Simulation summary

At the MACE-MPA-0 (machine-learned potential) level, ZnIrMg$_2$O$_6$ (R3) shows an atomic volume of 11 A^3/atom.
According to HLE16, TiKRbCl$_6$ (I$\bar{4}$) has a relative permittivity ε$_r$ (electronic contribution, averaged over directions) of 2.820, a zero-frequency electronic refractive index (directional average) of 1.679 and a linear birefringence (e-ray index minus o-ray index) of 0.000.